DFT results

Crystal, Symmetry, Functional, Incompressibility [GPa], measured
cubic MgO2, -, DFT (r2SCAN), 143, -
Ge3Mn5N14Zn6, "P3, No. 143", DFT (r2SCAN), 162, -
O3SiZn, "Pnma, No. 62", DFT (r2SCAN), 277, "O3SiZn (ilmenite): bulk modulus 216 GPa (K' assumed 4, static compression XRD)"
BaF6Te, "P2_1, No. 4", r²SCAN+rVV10, 50, -
O6Sr2VW, "P4/mmm, No. 123", DFT (r2SCAN), 176, -